First-principles data

Within rev-vdW-DF2, HI adsorbed on the Ru(0001) surface precovered with 11.8 × 10^14 O atoms/cm² (surface cell area 1.02 nm²) (remark: this method missed its lab check on clean surfaces; an adsorbed state may be short-lived) is found to have an E_ads − E_ads(clean surface), positive if weaker of 0.22 eV.
Within optB88-vdW//rev-vdW-DF2, HCOO adsorbed on Mo(110) precovered with 1.7 PhEt per nm² (1.75 nm² cell, PhEt: ethylbenzene) (remark: the same calculation in rev-vdW-DF2 missed its lab check on clean surfaces; the search may have missed a lower arrangement of the layer; the clean surface's cell may differ in width) is found to have an E_ads − E_ads(clean surface), positive if weaker of -0.12 eV.